ThMn12-type LaFe12 by r²SCAN → average volume per atom 13.7 Å³ per atom
Ba2Ca12Ga7 in P-6 by r²SCAN → ΔE_f -0.35 eV per atom
SrAg2S2 in I41/amd by HSE → calculated E_g^dir 3.03 eV, calculated band gap in the presence of spin-orbit coupling 2.99 eV
CeTcPO in P4/nmm by r²SCAN → nearest-neighbour bond length d(Ce–O) 2.34 angstrom, nearest-neighbour bond length d(Tc–P) 2.36 angstrom